DFT results

| crystal | space group | theory | V/N [A^3/atom] |
|---|---|---|---|
| LaY3Lu4O12 | Pm, No. 6 | MACE-MPA-0 (machine-learned potential) | 13.9 |
| Ga4TeSeS2 | Cm, No. 8 | DFT (LDA) | 23.4 |
| In2Al | C2/c, No. 15 | DFT-PBEsol | 23.0 |
| ZrV5Ir2 | P-4m2, No. 115 | PET-MAD-S 1.6 (machine-learned potential) | 14.6 |